Computed values

When Cd8Te3Se5 in Cm is calculated with DFT (PBE), the crystal density is 5.424 g/cm^3, the mean nearest-neighbor separation is 2.719 angstrom, the unit-cell parameter a is 15.56 angstrom, the lattice parameter b is 8.990 angstrom, the lattice constant c is 7.343 angstrom and the lattice parameter β (conventional cell) is 90.01 degrees. We ran DFT (PBEsol) on the chalcopyrite MgSnP2(110) surface (4.2 Å thick film) and found that its electron affinity is 4.06 eV.